Computed values

| compound | system | theory | remark | result |
|---|---|---|---|---|
| reaction between NH₂OH and Ga(OH)₂(NHGa(OH)₂(H₂O))(H₂O) in water yielding Ga(OH)₂(ONH₂)(H₂O) and Ga(OH)₂(NH₂)(H₂O) | 1 molar in pure water, molecules treated as undissociated, explicit solvent omitted | r²SCAN-D4/SMD//B3LYP-D4 | checked against only a few measurements | Gibbs free energy change for the reaction at 25 °C -35.5 kJ/mol |
| CH₃C(O)OOH + Ge(OH)(GeH₃)₂(SiH₃) → CH₃COOH + Ge(OH)(GeH₃)(SiH₃)(OGeH₃) (in water) | 1 molar in pure water, molecules treated as undissociated, explicit solvent omitted | ωB97M-V/SMD//B3LYP-D4 | checked against only a few measurements | Gibbs free energy change for the reaction at 25 °C -365.5 kJ/mol; electronic reaction energy -371.2 kJ/mol |
| SiH₂F(GeH₃) + H₂O → SiHF(OH)(GeH₃) + H₂ (in water) | 1 molar in pure water, molecules treated as undissociated, explicit solvent omitted | LC-ωPBE-D3(BJ)/SMD//B3LYP-D4 | checked against only a few measurements | Gibbs free energy change for the reaction at 25 °C -78.0 kJ/mol |
| aqueous reaction H3PO4 + Si(OH)2(NHSiH3)(OP(O)(OH)2) → SiH3(NH2) + Si(OH)2(OP(O)(OH)2)2 | 1 molar in pure water, molecules treated as undissociated, explicit solvent omitted | r²SCAN-D4/SMD//B3LYP-D4 | checked against only a few measurements | Gibbs free energy change for the reaction at 25 °C -48.9 kJ/mol |
| HF + SiF₃(OSiH₃) → SiF₄ + SiH₃(OH) (in water) | 1 molar in pure water, molecules treated as undissociated, explicit solvent omitted | PBE0-D3(BJ)/SMD//B3LYP-D4 | checked against only a few measurements; the continuum hydrates HF too weakly | Gibbs free energy change for the reaction at 25 °C -9.0 kJ/mol |
| HF + SiHF₂(SiH₃) → SiHF₃ + SiH₄ (in water) | 1 molar in pure water, molecules treated as undissociated, explicit solvent omitted | ωB97M-V/SMD//B3LYP-D4 | checked against only a few measurements; the continuum hydrates HF too weakly | Gibbs free energy change for the reaction at 25 °C -156.7 kJ/mol; electronic reaction energy -151.4 kJ/mol |
| the aqueous reaction HCl + SiF2(OH)(OSiH3) → SiH3(OH) + SiF2Cl(OH) | undissociated molecules at 1 mol/L in pure water, no explicit solvent | PBE0-D3(BJ)/SMD//B3LYP-D4 | checked against only a few measurements | Gibbs free energy change for the reaction at 25 °C 21.7 kJ/mol |
| SiF₂(OSiH₃)₂ + NH₃ → SiF₂(NH₂)(OSiH₃) + SiH₃(OH) (in water) | 1 molar in pure water, molecules treated as undissociated, explicit solvent omitted | PBE0-D3(BJ)/SMD//B3LYP-D4 | checked against only a few measurements | Gibbs free energy change for the reaction at 25 °C 39.3 kJ/mol |
| H₂O₂ + SiH₂(OH)(SnH₃) → H₂O + SiH₂(OH)(OSnH₃) (in water) | 1 molar in pure water, molecules treated as undissociated, explicit solvent omitted | r²SCAN-D4/SMD//B3LYP-D4 | checked against only a few measurements | Gibbs free energy change for the reaction at 25 °C -450.5 kJ/mol |
| H₃PO₄ + SiH₂(OSiH₃)₂ → P(O)(OH)₂(OSiH₂OSiH₃) + SiH₃(OH) (in water) | 1 molar in pure water, molecules treated as undissociated, explicit solvent omitted | PBE0-D3(BJ)/SMD//B3LYP-D4 | checked against only a few measurements | Gibbs free energy change for the reaction at 25 °C 11.1 kJ/mol |
| the aqueous reaction HCl + Ge(OH)3(OSiH3) → SiH3(OH) + GeCl(OH)3 | undissociated molecules at 1 mol/L in pure water, no explicit solvent | ωB97M-V/C-PCM//B3LYP-D4 | checked against only a few measurements | Gibbs free energy change for the reaction at 25 °C -20.0 kJ/mol |
| H₂O + SiH₂(SiH₃)₂ → SiH(OH)(SiH₃)₂ + H₂ (in water) | 1 molar in pure water, molecules treated as undissociated, explicit solvent omitted | PBE0-D3(BJ)/SMD//B3LYP-D4 | checked against only a few measurements | Gibbs free energy change for the reaction at 25 °C -34.7 kJ/mol |
| aqueous reaction between HF and the [Al(OH)₃(NH₂)]⁻ anion yielding NH₃ and [AlF(OH)₃]⁻ | 1 molar in pure water, molecules treated as undissociated, explicit solvent omitted | LC-ωPBE-D3(BJ)/SMD//B3LYP-D4 | checked against only a few measurements; the continuum hydrates HF too weakly; continuum solvation is poor at so high a charge | Gibbs free energy change for the reaction at 25 °C -140.1 kJ/mol |
| H₂O + Si(GeH₃)(SiH₃)₂(SiH₂OH) → SiH₂(OH)₂ + SiH(GeH₃)(SiH₃)₂ (in water) | 1 molar in pure water, molecules treated as undissociated, explicit solvent omitted | DLPNO-CCSD(T)/CBS//B3LYP-D4 plus ωB97M-V/SMD solvation | checked against only a few measurements | Gibbs free energy change for the reaction at 25 °C -98.4 kJ/mol |
| the aqueous reaction H2O + Si(OSiH3)4 → SiH3(OH) + Si(OH)(OSiH3)3 | undissociated molecules at 1 mol/L in pure water, no explicit solvent | LC-ωPBE-D3(BJ)/SMD//B3LYP-D4 | checked against only a few measurements | Gibbs free energy change for the reaction at 25 °C 10.4 kJ/mol |
| aqueous reaction H14F2Si10 (SMILES F[Si]1(F)[SiH]2[SiH2][SiH]3[SiH2][SiH]([SiH2]2)[SiH2][SiH]1[SiH2]3) + H2O → H16F2OSi10 (SMILES O[Si](F)(F)[SiH]1[SiH2][SiH]2[SiH2][SiH2][SiH2][SiH]([SiH2]2)[SiH2]1) | 1 molar in pure water, molecules treated as undissociated, explicit solvent omitted | DLPNO-CCSD(T)/CBS//B3LYP-D4 plus ωB97M-V/SMD solvation | checked against only a few measurements | Gibbs free energy change for the reaction at 25 °C -74.5 kJ/mol |
| the aqueous reaction HCl + Si(OH)(SiH3)3 → SiCl(OH)(SiH3)2 + SiH4 | undissociated molecules at 1 mol/L in pure water, no explicit solvent | ωB97M-V/SMD//B3LYP-D4 | checked against only a few measurements | Gibbs free energy change for the reaction at 25 °C -106.4 kJ/mol; electronic reaction energy -104.8 kJ/mol |
| aqueous reaction HF + H16GeSi9 (SMILES [SiH2]1[SiH]2[SiH2][SiH]3[SiH2][SiH]1[SiH2][GeH]([SiH2]2)[SiH2]3) → H17FGeSi9 (SMILES [F][GeH]1[SiH2][SiH]2[SiH2][SiH]([SiH3])[SiH2][SiH]([SiH2]2)[SiH2]1) | 1 molar in pure water, molecules treated as undissociated, explicit solvent omitted | r²SCAN-D4/SMD//B3LYP-D4 | checked against only a few measurements; the continuum hydrates HF too weakly | Gibbs free energy change for the reaction at 25 °C 9.6 kJ/mol |
| H₂O + GaCl₂(SbH₂)(H₂O) → GaCl₂(OH)(H₂O) + SbH₃ (in water) | 1 molar in pure water, molecules treated as undissociated, explicit solvent omitted | LC-ωPBE-D3(BJ)/SMD//B3LYP-D4 | checked against only a few measurements | Gibbs free energy change for the reaction at 25 °C 6.6 kJ/mol |
| aqueous reaction Si(CH3)2(OCH3)(CH2OC(O)(C(CH3)(=CH2))) + H2O → Si(OH)(CH3)2(CH2OC(O)(C(CH3)(=CH2))) + CH3OH | 1 molar in pure water, molecules treated as undissociated, explicit solvent omitted | LC-ωPBE-D3(BJ)/SMD//B3LYP-D4 | checked against only a few measurements | Gibbs free energy change for the reaction at 25 °C -10.3 kJ/mol |
| the aqueous reaction Si(CH3)3(OSi(OH)3) + NH3 → Si(CH3)3(NH2) + Si(OH)4 | undissociated molecules at 1 mol/L in pure water, no explicit solvent | LC-ωPBE-D3(BJ)/SMD//B3LYP-D4 | checked against only a few measurements | Gibbs free energy change for the reaction at 25 °C 57.9 kJ/mol |
| the aqueous reaction NH2OH + Si(OH)3(OB(OH)2) → B(OH)2(ONH2) + Si(OH)4 | undissociated molecules at 1 mol/L in pure water, no explicit solvent | DLPNO-CCSD(T)/CBS//B3LYP-D4 plus ωB97M-V/SMD solvation | checked against only a few measurements | Gibbs free energy change for the reaction at 25 °C -4.7 kJ/mol |
| CH₃C(O)OOH + SiH(SiH₃)₂(SiH₂OH) → CH₃COOH + SiH(SiH₃)₂(OSiH₂OH) (in water) | 1 molar in pure water, molecules treated as undissociated, explicit solvent omitted | ωB97M-V/C-PCM//B3LYP-D4 | checked against only a few measurements | Gibbs free energy change for the reaction at 25 °C -514.8 kJ/mol |
| Br₂ + GaCl₂(PH₂)(H₂O) → PH₂Br + GaBrCl₂(H₂O) (in water) | 1 molar in pure water, molecules treated as undissociated, explicit solvent omitted | LC-ωPBE-D3(BJ)/SMD//B3LYP-D4 | checked against only a few measurements | Gibbs free energy change for the reaction at 25 °C -192.0 kJ/mol |